First-principles data

IrCl(CO)3 adsorbed on Ir(111) already carrying 7.8 Si adatoms per square nanometre (surface cell area 1.03 nm²) was studied in rev-vdW-DF2 (remark: a bond is so stretched that an adsorbate may be little more than its pieces; it may split as it lands), where its longest Ir-C bond length in the adsorbate equals 2.15 Å and its longest C-O bond length in the adsorbate equals 1.33 Å.